clean (110) facet of W, reaction MoO2Cl2 → MoOCl2* + O* at a full inhibitor layer of ethanol (bound by EtOH → C2H5O* + ½ H2; 6.7 per nm²), less one molecule per cell,, in-plane cell area 1.48 nm², pressure of the gas 10 Pa | transition-state theory on rev-vdW-DF2//r²SCAN+rVV10 (remark: not checked against measurements; from a constrained structure, not a true saddle; the adsorbed precursor is ionized, so this holds only at about one per cell; the reference layer relaxed to a lower form; the top may be a constrained point on the way into the layer; the top of the way in, as none of the reaction's own was located; with estimated vibrations) | Arrhenius activation energy for reaction from the adsorbed state (400 °C): 0.06 eV | log10 of the rate constant from the adsorbed state in s⁻¹ at 400 °C: 11.7
bare Mo(110), reaction [C6H5N]H* + AlCl3 → [C6H5N]AlCl2* + HCl at a full inhibitor layer of aniline (bound by aniline → C6H6N* + ½ H2; 2.6 per nm²), 1.54 nm² cell, gas at 10 Pa | transition-state theory on rev-vdW-DF2//r²SCAN+rVV10 (remark: not checked against measurements; from a constrained structure, not a true saddle; the products lie above the transition state; with estimated vibrations) | Arrhenius activation energy for reaction from the adsorbed state (250 °C): 1.95 eV | log10 of the rate constant from the adsorbed state in s⁻¹ at 250 °C: -5.7 | log10 of the fraction of impinging molecules that react at 250 °C: -8.4
clean (100) facet of Cu, reaction HfCp(NMe2)3 → C11H22HfN3* + H* (by C-H scission; HfCp(NMe2)3 = (cyclopentadienyl)tris(dimethylamido)hafnium), in-plane cell area 1.01 nm², pressure of the gas 10 Pa | transition-state theory on rev-vdW-DF2//r²SCAN+rVV10 (remark: this method missed its lab check on sticking probabilities; crowded by its periodic images; the adsorbed molecule has a nearly broken bond) | Arrhenius activation energy for reaction from the adsorbed state (250 °C): 1.10 eV | log10 of the rate constant from the adsorbed state in s⁻¹ at 250 °C: -0.3
clean TiN(100) surface, reaction Ru(EtCp)(NC4H4) → C11H12NRu* + H* (by C-H scission, on the surface's metal atoms; Ru(EtCp)(NC4H4) = (ethylcyclopentadienyl)(pyrrolyl)ruthenium) at a full inhibitor layer of aniline (bound by aniline → C6H6N* + ½ H2; 4.5 per nm²), in-plane cell area 1.78 nm², pressure of the gas 10 Pa | transition-state theory on optB88-vdW//r²SCAN+rVV10 (remark: not checked against measurements; from a constrained structure, not a true saddle; its electronic state is in doubt; the inhibitors move aside, over an unknown barrier; with estimated vibrations) | Arrhenius activation energy for reaction from the adsorbed state (250 °C): 4.63 eV | log10 of the rate constant from the adsorbed state in s⁻¹ at 250 °C: -31.5
a-HfO2 slab with 6.7 surface OH per nm², reaction O-H* + HfCpCl3 → O-Hf(C5H5)Cl2* + HCl (HfCpCl3 = trichloro(cyclopentadienyl)hafnium) at a full inhibitor layer of butanethiol (bound by BuSH + OH* → C4H9S* + H2O; 3.3 per nm²), less one molecule per cell,, in-plane cell area 1.19 nm², pressure of the gas 10 Pa | transition-state theory on ωB97M-V//r²SCAN+rVV10 (remark: not checked against measurements; one patch of a glass that a learned potential made; with estimated vibrations) | Arrhenius activation energy for reaction from the adsorbed state (250 °C): 1.03 eV | log10 of the rate constant from the adsorbed state in s⁻¹ at 250 °C: 3.2 | log10(k_−1/s⁻¹) for the reverse step at 250 °C: 10.0 | Arrhenius-form activation energy for release of the gaseous product from the surface at 250 °C: 0.26 eV | log10(k_des/s⁻¹) of the gaseous product at 250 °C: 12.6 | log10 of the fraction of impinging molecules that react at 250 °C: 0.0
a-Al2O3 slab with 7.2 surface OH per nm², reaction C8H17S* + H2 → OctSH + H* at a full inhibitor layer of 1-octanethiol (bound by OctSH + OH* → C8H17S* + H2O; 4.5 per nm²), in-plane cell area 1.11 nm², pressure of the gas 10 Pa | transition-state theory on ωB97M-V//r²SCAN+rVV10 (remark: r2SCAN+rVV10 missed its lab check on layers' densities and losses; one patch of a glass that a learned potential made; the slab has a lower form) | Arrhenius activation energy for reaction from the adsorbed state (250 °C): 1.67 eV | log10 of the rate constant from the adsorbed state in s⁻¹ at 250 °C: -4.6 | log10(k_−1/s⁻¹) for the reverse step at 250 °C: 4.2 | Arrhenius-form activation energy for release of the gaseous product from the surface at 250 °C: 1.04 eV | log10(k_des/s⁻¹) of the gaseous product at 250 °C: 9.3 | log10 of the fraction of impinging molecules that react at 250 °C: -18.5
clean (111) facet of Ir, reaction HfCl4 → HfCl3* + Cl* at a full inhibitor layer of aniline (bound by aniline → aniline*; 1.3 per nm²), in-plane cell area 1.59 nm², pressure of the gas 10 Pa | transition-state theory on r²SCAN+rVV10 (remark: not checked against measurements; with estimated vibrations) | Arrhenius activation energy for reaction from the adsorbed state (250 °C): 0.58 eV | log10 of the attempt frequency for reaction from the adsorbed state in s⁻¹ at 250 °C: 13.1 | log10 of the rate constant from the adsorbed state in s⁻¹ at 250 °C: 7.5 | log10(k_−1/s⁻¹) for the reverse step at 250 °C: 8.2 | lg(r_f / s⁻¹) per site, reverse reaction excluded, T = 250 °C: 4.1
hydroxylated monoclinic ZrO2(-111), with 4.5 bridging OH per nm², carrying the product of Ru(dmbd)(CO)3 → Ru(dmbd)(CO)2* + CO, reaction Ru(dmbd)(CO)2* + H2 → Ru(dmbd)(CO)2(H2) (which leaves the surface), in-plane cell area 1.33 nm², pressure of the gas 10 Pa | transition-state theory on ωB97M-V//r²SCAN+rVV10 (remark: not checked against measurements) | Arrhenius activation energy for reaction from the adsorbed state (250 °C): 0.76 eV | log10 of the rate constant from the adsorbed state in s⁻¹ at 250 °C: 6.4 | log10(k_−1/s⁻¹) for the reverse step at 250 °C: 8.8 | Arrhenius-form activation energy for release of the gaseous product from the surface at 250 °C: 0.58 eV | log10(k_des/s⁻¹) of the gaseous product at 250 °C: 12.1 | log10 of the fraction of impinging molecules that react at 250 °C: -6.4